DFT results

compound; case; theory; remark; Bader charge of Hf (ground state) [e]; Bader charge of Hf (with the core hole, counting its charge) [e]; range of the initial-state Hf 4f7/2 shifts over the like atoms (highest less lowest) [eV]
hydroxylated monoclinic HfO2(-111), with 2.3 terminal OH and 2.3 bridging OH per nm²; "surface Hf atom (bonded to 6 O, and to Cl of the adsorbate; 1.5 Å below the adsorbate-free surface's top heavy atom; one of 2 alike) beside reacted SiMe2Cl2 (split into C2H6ClSi (on Hf and O) and Cl (on Hf)), coverage 0.76 per nm²"; r²SCAN on r²SCAN+rVV10 geometries; other products may be lower; 2.62; 2.75; 0.11